Simulation summary

We ran DFT (PBE) on Al1 C1 N3 Nb3 (space group Pmm2, No. 25) and found that its average DOS within approximately ±0.4 eV of the Fermi level is 0.345 states/eV per atom. We ran DFT-LDA on the (10-10) N3 Sc2 V1 surface (space group P-3m1, No. 164) (slab thickness = 10.5 Å) and found that its average DOS within approximately ±0.2 eV of the Fermi level is 0.396 states/eV per atom. We ran DFT (PBE) on Cd1 Hg3 Se8 Zn4 (space group R3m, No. 160) and found that its maximum zone-centre phonon frequency ω_max of the modelled cell is 195.5 1/cm and its energy of mixing ΔE_mix (reference states: CdZnSe2 and HgZnSe2, both in space group R3m) is 0.558 meV atom⁻¹. We ran PET-OMat-S (machine-learned potential) on Al2 Fe1 Mn1 Sn2 (space group P-4m2, No. 115) and found that its Voigt–Reuss–Hill shear modulus is 41.90 GPa, its Hill Young's modulus E_H is 106.6 GPa, its elastic stiffness c11 is 144.9 GPa, its elastic stiffness c12 is 55.67 GPa, its elastic stiffness c13 is 34.31 GPa and its elastic stiffness c33 is 163.5 GPa.